Simulation summary

LaLuAl2O6 (P4/mmm), at 1.5 GPa
functional: DFT-PBEsol
effective mass of electrons: 0.49 m0

Li3NbO4 (Pnma), on the lattice of Li3VO4
functional: DFT (LDA)
effective mass of electrons: 4.39 m0

Ga2AlB3N6 (Amm2)
functional: PBE+D3(BJ)
effective mass of electrons: 0.75 m0

matlockite-type PbFI
functional: WC
remark: doubtful: it relaxed to a cell whose proportions differ from the given one's by over 8%
effective mass of electrons: 0.35 m0

Pb₇S₆Se (C2/m, No. 12), -1% uniaxial deformation along [001]
functional: DFT-PBE
effective mass of electrons: 0.15 m0

AlGaZnO₄ (R3m, No. 160)
functional: DFT-r2SCAN
effective mass of electrons: 0.30 m0

Tl4SnS4 (P-43m)
functional: DFT (LDA)
effective mass of electrons: 0.36 m0

Ca₂TiSnO₆ (P4/mmm, No. 123)
functional: DFT-PBE
remark: doubtful
effective mass of electrons: 0.67 m0